First-principles data

crystal & case & theory & remark & result \\
\hline
single Ge_Si defect 5.6 Å beneath the Si-terminated ZrSi₂(021) surface & axes c < a < b & rev-vdW-DF2 & - & signed vertical distance of Ge above the clean slab's top atoms -5.60 angstrom; Ge displacement from the ideal lattice site 0.05 angstrom; d_min(Ge–Si) 2.47 angstrom; d_min(Ge–Zr) 2.72 angstrom; Bader effective charge of Ge -0.86 e; maximum host-atom displacement Δr_max 0.07 angstrom \\
Ge substituting for one Pt atom at a depth of 4.0 Å in Si-terminated PtSi(011) & lattice parameters b < a < c & rev-vdW-DF2 & - & signed vertical distance of Ge above the clean slab's top atoms -3.93 angstrom; Ge displacement from the ideal lattice site 0.15 angstrom; d_min(Ge–Si) 2.44 angstrom; d_min(Ge–Pt) 2.74 angstrom; Bader effective charge of Ge 0.06 e; maximum host-atom displacement Δr_max 0.18 angstrom \\
Ge_Al in CoAl(110) (top surface layer, Al/Co-terminated) & - & rev-vdW-DF2 & - & signed vertical distance of Ge above the clean slab's top atoms 0.09 angstrom; Ge displacement from the ideal lattice site 0.09 angstrom; d_min(Ge–Co) 2.42 angstrom; d_min(Ge–Al) 2.85 angstrom; Bader effective charge of Ge -0.11 e; maximum host-atom displacement Δr_max 0.06 angstrom \\
Ge substituting for one Al atom at a depth of 2.2 Å in Al/Rh-terminated RhAl(110) & - & rev-vdW-DF2 & - & signed vertical distance of Ge above the clean slab's top atoms -2.17 angstrom; Ge displacement from the ideal lattice site 0.01 angstrom; d_min(Ge–Rh) 2.46 angstrom; Bader effective charge of Ge 0.45 e; maximum host-atom displacement Δr_max 0.09 angstrom \\
Ge in place of one W atom 3.1 Å below the Si-terminated tetragonal WSi2(112) surface & - & rev-vdW-DF2 & metastable, as a structure with a displaced host atom lies lower & signed vertical distance of Ge above the clean slab's top atoms -2.46 angstrom; Ge displacement from the ideal lattice site 0.69 angstrom; d_min(Ge–Si) 2.59 angstrom; d_min(Ge–W) 2.78 angstrom; Bader effective charge of Ge 0.00 e; maximum host-atom displacement Δr_max 1.02 angstrom \\
single Ge_Si defect 3.0 Å beneath the Si-terminated NiSi₂(111) surface & - & rev-vdW-DF2 & - & signed vertical distance of Ge above the clean slab's top atoms -3.01 angstrom; Ge displacement from the ideal lattice site 0.03 angstrom; d_min(Ge–Ni) 2.40 angstrom; d_min(Ge–Si) 2.75 angstrom; Bader effective charge of Ge 0.22 e; maximum host-atom displacement Δr_max 0.11 angstrom \\
single Ge_Si defect in the first atomic layer of Co/Si-terminated CoSi(100) & - & rev-vdW-DF2 & - & signed vertical distance of Ge above the clean slab's top atoms 0.22 angstrom; Ge displacement from the ideal lattice site 0.22 angstrom; d_min(Ge–Co) 2.39 angstrom; d_min(Ge–Si) 2.75 angstrom; Bader effective charge of Ge 0.09 e; maximum host-atom displacement Δr_max 0.04 angstrom \\
C54-TiSi₂(111) slab with one Ge atom substituted at the Ti site 1.0 Å below its Si-terminated surface & c > b > a cell setting, Ge does not stay on the site when relaxed & rev-vdW-DF2 & the clean surface is partly reconstructed & signed vertical distance of Ge above the clean slab's top atoms 0.95 angstrom; Ge displacement from the ideal lattice site 1.97 angstrom; d_min(Ge–Si) 2.49 angstrom; Bader effective charge of Ge 0.07 e; maximum host-atom displacement Δr_max 0.38 angstrom \\
single Ge-for-Si substitution 1.9 Å under the mixed Co–Si termination of CoSi₂(110) & - & rev-vdW-DF2 & - & signed vertical distance of Ge above the clean slab's top atoms -1.85 angstrom; Ge displacement from the ideal lattice site 0.02 angstrom; d_min(Ge–Co) 2.34 angstrom; d_min(Ge–Si) 2.67 angstrom; Bader effective charge of Ge 0.23 e; maximum host-atom displacement Δr_max 0.07 angstrom \\
Ge in place of one Ru atom in the top plane of the stepped Ru(10-15) surface & - & rev-vdW-DF2 & - & signed vertical distance of Ge above the clean slab's top atoms 0.07 angstrom; Ge displacement from the ideal lattice site 0.07 angstrom; d_min(Ge–Ru) 2.63 angstrom; Bader effective charge of Ge 0.05 e; maximum host-atom displacement Δr_max 0.08 angstrom \\
Ge_Mo defect 2.4 Å beneath the Si-terminated hexagonal MoSi₂(10-11) surface & - & rev-vdW-DF2 & metastable, as a structure with a displaced host atom lies over 1 eV lower & signed vertical distance of Ge above the clean slab's top atoms -2.46 angstrom; Ge displacement from the ideal lattice site 0.37 angstrom; d_min(Ge–Si) 2.53 angstrom; d_min(Ge–Mo) 2.87 angstrom; Bader effective charge of Ge -0.14 e; maximum host-atom displacement Δr_max 0.36 angstrom \\
Ge in place of one Ta atom 1.3 Å below the Al-terminated Al3Ta(110) surface & Ge relaxes off the site & rev-vdW-DF2 & - & signed vertical distance of Ge above the clean slab's top atoms 0.14 angstrom; Ge displacement from the ideal lattice site 1.40 angstrom; d_min(Ge–Al) 2.68 angstrom; Bader effective charge of Ge -1.04 e; maximum host-atom displacement Δr_max 0.21 angstrom \\